Simulation summary

When the reaction O-ZrCl3* + H2O → O-ZrCl2(OH)* + HCl (co-reactant's ligand exchange; following O-H* + ZrCl4 → O-ZrCl3* + HCl; the grafted Zr is bonded to one O and one OH of the surface) on amorphous InGaZnO4 with 6.9 OH per nm² (1.16 nm² cell) is calculated with r2SCAN+rVV10 (remark: one patch of a glass that a learned potential made; other bonds change too; the reference surface relaxed to a lower form), the H-Cl distance at the transition state (a bond that the reaction forms) is 1.33 Å, the Zr-O distance at the transition state (a bond that the reaction forms) is 1.98 Å, the O-H distance at the transition state (a bond that the reaction breaks) is 1.68 Å, the Zr-Cl distance at the transition state (a bond that the reaction breaks) is 3.31 Å and the lower bound on the transition state's imaginary frequency is 33 cm-1.